Calculated properties

monoclinic Rb2SnGeSbBi (Cm, No. 8) / rev-vdW-DF2 (remark: doubtful: it includes the strain energy of another functional's geometry) / formation energy referenced to the P3m1 phases of Rb2Sn2SbBi and Rb2Ge2SbBi: 6.367 meV atom⁻¹